Computed values

Crystal, Symmetry, Method, Remark, Result
MgRhBi2, P-3m1, r2SCAN, "metallic, and in good metals electrons carry most of the heat", B/G 2.73; v_l 3.29 km s⁻¹; transverse sound velocity 1.63 km s⁻¹; average sound velocity 1.83 km s⁻¹; θ_Debye 189 K; glass limit of κ_lat 0.44 W/m-K
Er2CrS4, Pca21, r2SCAN, -, closest Cr–S contact distance 2.43 Å; closest Er–S contact distance 2.64 Å
CrHfNbO6, P42nm, r2SCAN+U, -, size of the Hf NMR quadrupolar coupling C_Q 1283 MHz; highest nuclear quadrupole resonance frequency of hafnium 269 MHz; electric field gradient (EFG) V_zz at niobium nuclei -5.29 ×10²¹ V/m²; asymmetry parameter of the electric field gradient at Nb 0.80; size of the Nb NMR quadrupolar coupling C_Q 40.9 MHz; highest nuclear quadrupole resonance frequency of niobium 6.46 MHz
Tl2MnF4, I4/mmm, r2SCAN+U, -, cell volume per atom 17.6 Å³ per atom
C7H5Cl2O2Re, P21/m, r2SCAN+rVV10, -, size of the O NMR quadrupolar coupling C_Q 0.553 MHz; highest nuclear quadrupole resonance frequency of oxygen 0.148 MHz; electric field gradient (EFG) V_zz at chlorine nuclei 21.6 ×10²¹ V/m²; asymmetry parameter of the electric field gradient at Cl 0.08; size of the Cl NMR quadrupolar coupling C_Q 42.8 MHz; highest nuclear quadrupole resonance frequency of chlorine 21.4 MHz
SrAu12Al6, R-3m, r2SCAN, -, closest Au–Al contact distance 2.61 Å; closest Sr–Au contact distance 3.20 Å
PbHSe, P21/c, r2SCAN+rVV10, -, CBM effective mass 0.23 m0
NaCa2PuBr8, P2/m, r2SCAN+rVV10, -, theoretical E_g 1.11 eV
CuAl5Se8, F-43m, r2SCAN, -, average Bader charge of Cu 0.44 e; average Bader charge of Al 2.23 e; average Bader charge of Se -1.45 e
Sr6P3O, Cmc21, r2SCAN+rVV10, -, cell volume per atom 30.8 Å³ per atom
Ta2RuAu, I4/mmm, r2SCAN, -, average Bader charge of Ta 1.04 e; average Bader charge of Ru -0.80 e; average Bader charge of Au -1.29 e
SrNi4B4, P42/n, r2SCAN, -, "abs. cross section per particle volume (small sphere in water, 400–700 nm) 20 μm²/μm³; abs. cross section per particle volume (small sphere in water, 700–1350 nm) 6.1 μm²/μm³"